Computed values

With the study of adsorption in BEEF-vdW (on RPBE's structures), we obtain for the (111) surface of CaCu6O8 (Fm-3m) a Bayesian error estimate for the OH adsorption energy (BEEF-vdW) of 0.18 eV, a Bayesian error estimate for the OOH adsorption energy (BEEF-vdW) of 0.37 eV and a spread of the binding energy difference between adsorbed OH and OOH across the BEEF-vdW ensemble of 0.19 eV.